Calculated properties

Task: estimate the r2SCAN result for NaTa(AsO4)2 in C2/m.
Answer: V/N 14 A^3/atom

Task: estimate the r2SCAN+U result for PuRbCl5 in C2/c.
Answer: ΔHf -2.1 eV per atom

Task: estimate the r2SCAN result for lithium metaniobate in P2_1/c.
Answer: mean atoms-in-molecules (AIM) basin volume for Li 3.2 Å3, mean atoms-in-molecules (AIM) basin volume for Nb 9.3 Å3 and mean atoms-in-molecules (AIM) basin volume for O 15.8 Å3

Q: What does r2SCAN give for sodium iodate in P6_3?
A: The me* in the ab plane is 1.8 m0 and the electron effective mass along the c axis is 1.1 m0.